At the r2SCAN+rVV10 level, Sr₂Pt₂Si (C2/c, No. 15) shows an elongation of the equilibrium morphology of 1.1, a Wulff shape flatness of 1.03, a percentage of total facet area from the dominant form in the equilibrium morphology of 25 %, a Wulff-averaged surface energy of 0.945 J/m2, a formation energy E_f of 5 nm NPs of -0.767 eV per atom and an equilibrium morphology sphericity of 0.95.
At the G0W0@r2SCAN, with the vacuum from r2SCAN level, the (10-14) surface of KDyTe2 (R-3m) (remark: 4f levels left out) shows an E_vac − E_VBM at the G0W0 level of 5.63 eV and a depth of the G0W0 quasiparticle conduction band edge below the vacuum level of 2.91 eV.
At the DFT-r2SCAN level, Gd₆Ni₁₂Si₄H (Im3̄m, No. 229) (remark: the magnetic order is undecided) shows a net magnetic moment μ of 1.86 μB per atom.
At the DFT-r2SCAN level, an interstitial He atom in Nb₄CrSi₃ (I4/mcm, No. 140) shows an E_b of one added He atom of -3.89 eV, an effective volume of one added helium atom of 8.4 Å3 and a M_tot(host cell + one He atom) − M_tot(host cell) of 0.22 Bohr magnetons.